Simulation summary

Bi2Sr2O2Te3 (C2/m, monoclinic), negative charge carriers (e⁻)
functional: r2SCAN with spin–orbit coupling
remark: The undoped crystal's own electrons and holes change the coefficient by 10 μV/K or more up to 10¹⁸ per cm³ at 600 K and up to 10¹⁹ at 900 K, and the second set's often at heavier doping and lower temperature too. Those values, of which some even have their sign reversed, hang on the gap, and on giving electrons and holes the same relaxation time. r2SCAN usually makes a gap too narrow. HSE06 gives these bands a gap of 0.84 eV
S at carrier concentration 1e+18 cm⁻³ and T = 300 K: -578 μV K⁻¹
S at carrier concentration 1e+19 cm⁻³ and T = 300 K: -384 μV K⁻¹
S at carrier concentration 1e+20 cm⁻³ and T = 300 K: -211 μV K⁻¹
S at carrier concentration 1e+21 cm⁻³ and T = 300 K: -75 μV K⁻¹